DFT results

At the DFT-PBEsol level, rock-salt VN shows an electronic density of states near the Fermi level (within about 0.2 eV) of 0.793 states/eV per atom.
According to DFT-PBEsol, SiPt (#119) (in the unit cell of SiSn) has an electronic density of states near the Fermi level (within about 0.2 eV) of 0.629 states/eV per atom and an average v_F of 6.209 10⁵ m/s.
According to r²SCAN+rVV10, MgCNi3 (#221) has an electronic density of states near the Fermi level (within about 0.2 eV) of 0.859 states/eV per atom.
At the DFT-PBE level, Co2NiIn3 (#164) shows an electronic density of states near the Fermi level (within about 0.2 eV) of 0.504 states/eV per atom, a spin polarisation near the Fermi level of -8.57 % and a largest local spin magnetic moment μ_spin of 0.851 Bohr magnetons.
At the DFT (LDA) level, Ti2MnIr (#123) (remark: doubtful) shows an electronic density of states near the Fermi level (within about 0.2 eV) of 0.229 states/eV per atom and an average v_F of 4.082 10⁵ m/s.
At the DFT-PBEsol level, LaOs3Si2 (P6/mmm) (+2% uniaxial strain along [11-20]) (remark: doubtful) shows an electronic density of states near the Fermi level (within about 0.2 eV) of 0.889 states/eV per atom and an E_strain of 3.313 meV atom⁻¹.
According to PBE+D3, BaHgPb (C2/m) (+4.5% biaxial strain in the (001) plane) (remark: doubtful) has an electronic density of states near the Fermi level (within about 0.2 eV) of 0.298 states/eV per atom.
At the DFT-PBE level, Ca2Ag3Ga3 (#6) (+3% (010) biaxial strain, out-of-plane dimension fixed) shows an electronic density of states near the Fermi level (within about 0.2 eV) of 0.491 states/eV per atom, an E_strain of 12.02 meV atom⁻¹ and an average in-plane normal stress (+ tensile, − compressive) of 2.963 GPa.
According to r²SCAN+D3(BJ), NdAuPb (P-3m1) has an electronic density of states near the Fermi level (within about 0.2 eV) of 1.341 states/eV per atom, a spin polarisation near the Fermi level of 75.17 % and a largest local spin magnetic moment μ_spin of 3.274 Bohr magnetons.
At the DFT-PBEsol level, Nb2Zr2C3N (#166) (in the unit cell of Hf2Zr2C3N) shows an electronic density of states near the Fermi level (within about 0.2 eV) of 0.378 states/eV per atom.
At the DFT-PBEsol level, RuRhCo6 (#25) (+5.4% shear deformation between [010] and [001]) shows an electronic density of states near the Fermi level (within about 0.2 eV) of 1.150 states/eV per atom, a spin polarisation near the Fermi level of -10.55 %, a largest local spin magnetic moment μ_spin of 1.636 Bohr magnetons, an E_strain of 11.29 meV atom⁻¹ and a shear stress τ of 5.870 GPa.
At the DFT-PBE level, TaSi4C5 (#156) shows an electronic density of states near the Fermi level (within about 0.2 eV) of 0.264 states/eV per atom.
According to AM05, D0a NbNi3 ((010) in-plane biaxial strain of -1.2%) has an electronic density of states near the Fermi level (within about 0.2 eV) of 0.664 states/eV per atom.
According to DFT (LDA), MnRuAs (P-62m) has an electronic density of states near the Fermi level (within about 0.2 eV) of 0.634 states/eV per atom, a spin polarisation near the Fermi level of -25.56 % and a largest local spin magnetic moment μ_spin of 3.442 Bohr magnetons.
According to r²SCAN+rVV10, AlB3N3P (#156) has an electronic density of states near the Fermi level (within about 0.2 eV) of 0.093 states/eV per atom.
According to PW91, D022 TaNi3 (#139) has an electronic density of states near the Fermi level (within about 0.2 eV) of 0.374 states/eV per atom and an average v_F of 4.386 10⁵ m/s.
According to DFT-PBEsol, BaPbNb2O6 (P4mm) (+2% biaxial strain in the (001) plane) has an electronic density of states near the Fermi level (within about 0.2 eV) of 0.297 states/eV per atom and an average in-plane normal stress (+ tensile, − compressive) of 6.720 GPa.
At the DFT-PBEsol level, EuIn2Al2 (Imm2) (remark: doubtful) shows an electronic density of states near the Fermi level (within about 0.2 eV) of 0.384 states/eV per atom and a spin polarisation near the Fermi level of 29.47 %.
According to DFT-PBE, Cd3B2Pb3C2 (#187) has an electronic density of states near the Fermi level (within about 0.2 eV) of 0.428 states/eV per atom.
At the DFT-PBE level, FePd (#166) shows an electronic density of states near the Fermi level (within about 0.2 eV) of 0.909 states/eV per atom, an average v_F of 3.709 10⁵ m/s, a spin polarisation near the Fermi level of -68.99 % and a largest local spin magnetic moment μ_spin of 2.950 Bohr magnetons. When FePd (CuAu (L1_0) type, ordered, P4/mmm) is measured, the ordered moment is 2.9 μB (for Fe, extrapolated to 0 K, neutron diffraction and magnetization).
At the DFT-PBE level, a nanosheet of SnWS4 shows an electronic density of states near the Fermi level (within about 0.2 eV) of 0.285 states/eV per atom.
At the DFT-PBEsol level, Co4PtGe (P-6m2) shows an electronic density of states near the Fermi level (within about 0.2 eV) of 1.170 states/eV per atom, a spin polarisation near the Fermi level of -51.77 % and a largest local spin magnetic moment μ_spin of 1.582 Bohr magnetons.
According to PBE+D3(BJ), HgPCl (#8) (in the unit cell of HgPBr) has an electronic density of states near the Fermi level (within about 0.2 eV) of 0.096 states/eV per atom.
At the revTPSS level, TiVSi4 (#38) shows an electronic density of states near the Fermi level (within about 0.2 eV) of 0.509 states/eV per atom.